Nb2Mn (space group I4/mcm) / r2SCAN meta-GGA / net magnetic moment: 0.49 μB per atom